Computed values

- Gd3Al5O12 [Ia-3d]: r2SCAN G 109 GPa, modulus of elasticity 273 GPa, transverse contraction ratio 0.25, D_calc 5.98 g/cm³, bulk modulus (K) 185 GPa, A^U 0.00 [measured: density 5.95 g/cm³ (garnet)]
- natisite-type GeLi2O5Ti: r2SCAN G 56.6 GPa, modulus of elasticity 144 GPa, transverse contraction ratio 0.27, D_calc 3.68 g/cm³, bulk modulus (K) 94.6 GPa, A^U 1.0
- C2HgO6Sc [P-1, triclinic]: r2SCAN G 33.4 GPa, modulus of elasticity 87.8 GPa, transverse contraction ratio 0.32, D_calc 4.94 g/cm³, bulk modulus (K) 68.0 GPa, A^U 2.6
- calcium palladium fluoride (CaPdF6) [R-3, rhombohedral]: r2SCAN G 15.7 GPa, modulus of elasticity 37.7 GPa, transverse contraction ratio 0.20, D_calc 3.80 g/cm³, bulk modulus (K) 18.8 GPa, A^U 6.5 [measured: density 3.81 g/cm³ (LiSbF6 type, X-ray)]
- CuO8P2Sn [P2_1/m, monoclinic]: r2SCAN G 38.4 GPa, modulus of elasticity 85.4 GPa, transverse contraction ratio 0.11, D_calc 4.27 g/cm³, bulk modulus (K) 34.8 GPa, A^U 2.1
- Ag2HgS2Se2Si [C2, monoclinic]: r2SCAN G 14.1 GPa, modulus of elasticity 38.7 GPa, transverse contraction ratio 0.37, D_calc 5.79 g/cm³, bulk modulus (K) 48.5 GPa, A^U 0.45
- scandium molybdenum oxide (Sc2Mo3O12) [Pbcn, orthorhombic]: r2SCAN G 23.7 GPa, modulus of elasticity 57.4 GPa, transverse contraction ratio 0.21, D_calc 3.06 g/cm³, bulk modulus (K) 29.5 GPa, A^U 0.97
- palladium germanide (Pd5Ge2) [C2/c, monoclinic]: r2SCAN G 24.2 GPa, modulus of elasticity 68.8 GPa, transverse contraction ratio 0.42, D_calc 10.5 g/cm³, bulk modulus (K) 138 GPa, A^U 4.0
- intermetallic HfPt6Sn [P4/mmm, tetragonal]: r2SCAN G 82.1 GPa, modulus of elasticity 220 GPa, transverse contraction ratio 0.34, D_calc 18.8 g/cm³, bulk modulus (K) 230 GPa, A^U 0.25
- lead cadmium chloride (PbCd2Cl6) [P-31m, trigonal]: r2SCAN+rVV10 G 11.8 GPa, modulus of elasticity 32.3 GPa, transverse contraction ratio 0.37, D_calc 4.42 g/cm³, bulk modulus (K) 39.3 GPa, A^U 1.3
- intermetallic Nb4NiBi2 [I4/mcm, tetragonal]: r2SCAN G 56.2 GPa, modulus of elasticity 145 GPa, transverse contraction ratio 0.29, D_calc 10.1 g/cm³, bulk modulus (K) 110 GPa, A^U 0.20
- barium copper arsenide (BaCu4As2) [Cmmm, orthorhombic]: r2SCAN G 27.0 GPa, modulus of elasticity 71.6 GPa, transverse contraction ratio 0.33, D_calc 6.95 g/cm³, bulk modulus (K) 68.8 GPa, A^U 1.7